* LaNiPdGa2 in P4/nmm, No. 129: DFT (r2SCAN) shortest Ni–Ga bond length 2.39 Å, shortest Pd–Ga bond length 2.55 Å, shortest La–Ga bond length 3.22 Å
* V12AlSn3 in Pmmm: DFT (r2SCAN) shortest V–V bond length 2.39 Å, shortest V–Al bond length 2.71 Å, shortest V–Sn bond length 2.78 Å